r2SCAN+rVV10 run on dried a-SiO2 with strained, exposed Si sites and 1.4 free OH/nm², reaction GeH4 → GeH3* + H* (opening one of the surface's Si-O bonds), 1.45 nm² cell (remark: this method missed its lab check on barriers; one patch of a glass that a learned potential made; the slab has a lower form) finished: activation energy Ea referenced to the adsorbed state = 0.57 eV, transition-state energy relative to the separated reactants = 0.27 eV
HSE06-D3(BJ)//r2SCAN+rVV10 run on otherwise H-covered Si(001) with a (2×1) reconstruction, reaction SiCl2(g) → SiCl2* (addition to dangling bonds; the Si atom bridges the two sites) at the two atoms of one dimer (bare Si and bare Si), 2.36 nm² cell (remark: r2SCAN+rVV10 missed its lab check on barriers; a lower path may exist) finished: Ea (relative to the adsorbed state) = 0.89 eV, transition-state energy relative to the separated reactants = -1.36 eV, Ea,rev = 1.50 eV
HSE06-D3(BJ)//r2SCAN+rVV10 run on OH/NH-covered β-Si3N4(0001), with 6.0 OH nm⁻² and 6.0 NH nm⁻², reaction N-H* + Hf(OtBu)4 → N-Hf(OtBu)3* + tBuOH (Hf(OtBu)4 = tetrakis(tert-butoxo)hafnium), 1.50 nm² cell (remark: r2SCAN+rVV10 missed its lab check on barriers; a higher saddle may lie on the way; the slab has a lower form) finished: activation energy Ea referenced to the adsorbed state = 1.70 eV, transition-state energy relative to the separated reactants = 0.62 eV
rev-vdW-DF2//r2SCAN+rVV10 run on Cl-covered Si(001)-(2×1) with rebonded SB step edges, apart from the reacting sites, reaction Br* + H* → HBr(g) (recombinative desorption) at two neighbouring rebonded atoms at a step's foot (Si-Br and Ge-H), 4.73 nm² cell (remark: r2SCAN+rVV10 missed its lab check on barriers; the saddle may be that of another motion) finished: E_act = 2.03 eV, barrier for the back reaction of the adsorbed products = 0.09 eV, overall reaction barrier, maximum energy rise from any state to a subsequent state, including product desorption = 2.75 eV